Q: What does LDA give for the (100) surface of KCuFCl2 (I4/mcm) (13.9 Å film)?
A: The D(E) averaged from about 0.2 eV below to about 0.2 eV above E<sub>F</sub> is 0.226 states/eV per atom.

Q: What does rMS-RPBEl give for BaMgAu (10-10) (P-62m, hexagonal) (14.0 Å thin film)?
A: The D(E) averaged from about 0.2 eV below to about 0.2 eV above E<sub>F</sub> is 0.756 states/eV per atom.

Q: What does rev-vdW-DF2 give for Rh<sub>5</sub>Zn<sub>4</sub>Si (110) (P4/mmm, tetragonal) (8.3 Å thin film)?
A: The D(E) averaged from about 0.2 eV below to about 0.2 eV above E<sub>F</sub> is 0.623 states/eV per atom.

Task: estimate the HSE06 result for CrNi<sub>2</sub> (001) (I4/mmm, tetragonal) (5.3 Å thin film).
Answer: D(E) averaged from about 0.2 eV below to about 0.2 eV above E<sub>F</sub> 0.753 states/eV per atom

Task: estimate the PBEsol result for CuZn<sub>3</sub>Ga (Cmcm, orthorhombic).
Answer: D(E) averaged from about 0.2 eV below to about 0.2 eV above E<sub>F</sub> 0.197 states/eV per atom

Task: estimate the HSE06 result for Y<sub>3</sub>Ni<sub>2</sub>Si<sub>2</sub> (100) (Immm, orthorhombic) (6.0 Å thin film).
Answer: D(E) averaged from about 0.2 eV below to about 0.2 eV above E<sub>F</sub> 0.557 states/eV per atom

Q: What does HSE06 give for WCo<sub>5</sub>Pt<sub>6</sub> (010) (Cmmm, orthorhombic) (17.0 Å thin film)?
A: The D(E) averaged from about 0.2 eV below to about 0.2 eV above E<sub>F</sub> is 0.377 states/eV per atom, the electron spin polarization in an energy window around E<sub>F</sub> is 11.21 % and the largest on-site spin moment is 2.434 μB.

Task: estimate the LDA result for Nb<sub>2</sub>MnPd (P4/mmm, tetragonal).
Answer: D(E) averaged from about 0.2 eV below to about 0.2 eV above E<sub>F</sub> 0.797 states/eV per atom and ⟨v<sub>F</sub>⟩ 3.144 10⁵ m/s